Simulation summary

BeCdSn2P4 (I-4) by HSE06 -> computed electronic band gap 1.61 eV
Mn3Ga2Al2 (Cmmm, orthorhombic) by r2SCAN -> ρ 5.90 g/cc, formation energy with respect to competing phases 26 meV per atom, cohesive energy of the solid 3.46 eV/atom, density of states at the Fermi level 0.36 per eV per atom
BaPtI6 (C2/c, monoclinic) by r2SCAN -> mean atomic volume 40.7 Å³ per atom
V2SiO5 (P-1) by HSE06 (remark: the magnetic order is undecided) -> maximum atomic magnetic moment μ_max 1.54 μB, μ_0M_s 0.00 T, min(E_non-FM) − EFM -41 meV per magnetic atom
CoRuO4 (Cmmm, orthorhombic) by r2SCAN -> ρ 6.55 g/cc, formation energy with respect to competing phases -10 meV per atom, cohesive energy of the solid 4.92 eV/atom, density of states at the Fermi level 0.17 per eV per atom
β-V3S, (1 1 0) face by r2SCAN -> E_surf 1.72 J/m2
ordered Zr0.25Ti0.75As (P3m1, trigonal) by r2SCAN -> net spin moment 0.00 μB per atom
Ca8Y (I4/mmm, tetragonal) by the RPA on formation and cohesion (on r²SCAN's orbitals) -> E_coh (RPA) 1.80 eV/atom, RPA energy of formation ΔEf 0.06 eV/atom
NiWO4 (P2/c), (120) surface by r²SCAN+U -> E_surf 1.03 J/m2
Ba8SrB6N12 (Pm-3m) by r2SCAN -> rigidity modulus 29 GPa, Young's modulus E 76 GPa
BaSrEuBiO6 (P-1, triclinic) by r2SCAN -> bulk modulus 122 GPa
ErNbN2 (P63/mmc) by r²SCAN+rVV10 -> bulk modulus 262 GPa
ScNi2Si3 (I4/mmm, tetragonal) by r2SCAN -> bulk modulus 151 GPa
infinite-layer SrFeO2 (P4/mmm, tetragonal) by r2SCAN -> net spin moment 0.00 μB per atom
AlAsO3 (R-3) by HSE06 -> ΔEf -2.19 eV/atom
RbV4O8 (C2/m, monoclinic) by r²SCAN+U -> net spin moment 0.38 μB per atom